Calculated properties

compound	space group	case	theory	largest shift of a host atom [Å]
GeSn7	P-43m, #215	neutral germanium self-interstitial (Ge_i), 32-atom supercell	DFT-PBE	0.122
Nb2AlC MAX phase	P63/mmc	neutral H interstitial, 32-atom cell	DFT-PBE	0.076